Calculated properties

[r2SCAN+rVV10] hydroxylated anatase-phase TiO2 (001), terminal OH site density 4.7 per nm², reaction OH* + AcOH → OAc* + H2O (surface group's replacement), surface cell area 1.28 nm²: bond distance of the new Ti-O bond in the product state = 2.02 angstrom